amorphous Si₂₄Ge₁₆S₄₄Se₁₆
functional: r²SCAN+rVV10
remark: a learned potential made the glass; its conductivities tend to be high
minimum thermal conductivity at room temperature (Cahill-Pohl model): 0.34 W/(m K)
high-temperature amorphous limit of thermal conductivity (Cahill–Pohl): 0.35 W/(m K)
longitudinal speed of sound: 2.79 km/s
shear wave velocity: 1.45 km/s

amorphous 12.2Sc₂O₃–22Al₂O₃–65.8SiO₂ (mol%)
functional: r²SCAN+rVV10
remark: a learned potential made the glass
minimum thermal conductivity at room temperature (Cahill-Pohl model): 1.2 W/(m K)
high-temperature amorphous limit of thermal conductivity (Cahill–Pohl): 1.4 W/(m K)
longitudinal speed of sound: 6.47 km/s
shear wave velocity: 3.69 km/s

amorphous Ge26Ag7Se45Te22
functional: r²SCAN+rVV10
remark: a learned potential made the glass; its conductivities tend to be high
minimum thermal conductivity at room temperature (Cahill-Pohl model): 0.29 W/(m K)
high-temperature amorphous limit of thermal conductivity (Cahill–Pohl): 0.29 W/(m K)
longitudinal speed of sound: 2.43 km/s
shear wave velocity: 1.31 km/s

amorphous Si₀.₉₃Zr₀.₀₇O₀.₅₈N₀.₉₄₇
functional: r²SCAN+rVV10
remark: a learned potential made the glass
minimum thermal conductivity at room temperature (Cahill-Pohl model): 1.4 W/(m K)
high-temperature amorphous limit of thermal conductivity (Cahill–Pohl): 2.0 W/(m K)
longitudinal speed of sound: 8.56 km/s
shear wave velocity: 4.90 km/s

amorphous Ge₂₆Ga₈Te₆₆
functional: r²SCAN+rVV10
remark: a learned potential made the glass; its conductivities tend to be high
minimum thermal conductivity at room temperature (Cahill-Pohl model): 0.26 W/(m K)
high-temperature amorphous limit of thermal conductivity (Cahill–Pohl): 0.26 W/(m K)
longitudinal speed of sound: 2.34 km/s
shear wave velocity: 1.28 km/s

amorphous As₂₁Sb₁₆Se₅₀Te₁₃
functional: r²SCAN+rVV10
remark: a learned potential made the glass; its conductivities tend to be high
minimum thermal conductivity at room temperature (Cahill-Pohl model): 0.26 W/(m K)
high-temperature amorphous limit of thermal conductivity (Cahill–Pohl): 0.26 W/(m K)
longitudinal speed of sound: 2.22 km/s
shear wave velocity: 1.19 km/s

amorphous 25.8Y₂O₃–47.8ZrO₂–26.4HfO₂ (mol%)
functional: r²SCAN+rVV10
remark: a learned potential made the glass
minimum thermal conductivity at room temperature (Cahill-Pohl model): 0.96 W/(m K)
high-temperature amorphous limit of thermal conductivity (Cahill–Pohl): 1.1 W/(m K)
longitudinal speed of sound: 5.35 km/s
shear wave velocity: 2.76 km/s

amorphous Si66Zr19La15 oxynitride with 31% N
functional: r²SCAN+rVV10
remark: a learned potential made the glass
minimum thermal conductivity at room temperature (Cahill-Pohl model): 1.1 W/(m K)
high-temperature amorphous limit of thermal conductivity (Cahill–Pohl): 1.3 W/(m K)
longitudinal speed of sound: 6.12 km/s
shear wave velocity: 3.36 km/s

amorphous Hf₀.₆₂La₀.₂₅Zr₀.₁₃O₁.₁₂N₀.₅₀₃
functional: r²SCAN+rVV10
remark: a learned potential made the glass
minimum thermal conductivity at room temperature (Cahill-Pohl model): 0.83 W/(m K)
high-temperature amorphous limit of thermal conductivity (Cahill–Pohl): 0.92 W/(m K)
longitudinal speed of sound: 4.77 km/s
shear wave velocity: 2.42 km/s

amorphous Si oxynitride with 26% N
functional: r²SCAN+rVV10
remark: a learned potential made the glass; the cells have voids
minimum thermal conductivity at room temperature (Cahill-Pohl model): 1.2 W/(m K)
high-temperature amorphous limit of thermal conductivity (Cahill–Pohl): 1.5 W/(m K)
longitudinal speed of sound: 7.18 km/s
shear wave velocity: 4.24 km/s

amorphous B₅₇Si₄₃ (density 2.421 g/cm³)
functional: r²SCAN+rVV10
remark: a learned potential made the glass
minimum thermal conductivity at room temperature (Cahill-Pohl model): 1.5 W/(m K)
high-temperature amorphous limit of thermal conductivity (Cahill–Pohl): 2.1 W/(m K)
longitudinal speed of sound: 9.40 km/s
shear wave velocity: 5.59 km/s

amorphous Si₂₉In₁₄Te₃₈Se₁₉
functional: r²SCAN+rVV10
remark: a learned potential made the glass; its conductivities tend to be high
minimum thermal conductivity at room temperature (Cahill-Pohl model): 0.28 W/(m K)
high-temperature amorphous limit of thermal conductivity (Cahill–Pohl): 0.28 W/(m K)
longitudinal speed of sound: 2.48 km/s
shear wave velocity: 1.37 km/s

amorphous As₁₆Te₅₈Se₂₆
functional: r²SCAN+rVV10
remark: a learned potential made the glass; its conductivities tend to be high
minimum thermal conductivity at room temperature (Cahill-Pohl model): 0.23 W/(m K)
high-temperature amorphous limit of thermal conductivity (Cahill–Pohl): 0.23 W/(m K)
longitudinal speed of sound: 2.13 km/s
shear wave velocity: 1.13 km/s

amorphous 37Y₂O₃–37SiO₂–16.4TiO₂–9.6HfO₂ (mol%)
functional: r²SCAN+rVV10
remark: a learned potential made the glass
minimum thermal conductivity at room temperature (Cahill-Pohl model): 1.0 W/(m K)
high-temperature amorphous limit of thermal conductivity (Cahill–Pohl): 1.2 W/(m K)
longitudinal speed of sound: 5.70 km/s
shear wave velocity: 3.01 km/s

amorphous Zn36Mg27Sn22In15 oxide
functional: r²SCAN+rVV10
remark: a learned potential made the glass
minimum thermal conductivity at room temperature (Cahill-Pohl model): 1.0 W/(m K)
high-temperature amorphous limit of thermal conductivity (Cahill–Pohl): 1.1 W/(m K)
longitudinal speed of sound: 5.35 km/s
shear wave velocity: 2.79 km/s

amorphous Si₀.₅La₀.₃₉Zr₀.₁₁O₁.₃₁₃N₀.₃₂₈
functional: r²SCAN+rVV10
remark: a learned potential made the glass
minimum thermal conductivity at room temperature (Cahill-Pohl model): 0.92 W/(m K)
high-temperature amorphous limit of thermal conductivity (Cahill–Pohl): 1.0 W/(m K)
longitudinal speed of sound: 5.18 km/s
shear wave velocity: 2.76 km/s